Calculated properties

| formula | space group | system | functional | remark | change in defect formation energy at +1% strain under uniaxial stress along [100] for charge state -1, most favorable orientation, Fermi level at the VBM [meV] |
|---|---|---|---|---|---|
| rhombohedral lanthanum aluminate | R-3c, No. 167 | pair made of the La vacancy and a Hf-on-Al substitution (VLa–HfAl), ground-state configuration in each charge state | HSE06 | rough, as the host's stress is far from linear; the supercell may bias an open shell's anisotropy; it may have changed its form; not checked against measurements | -153 |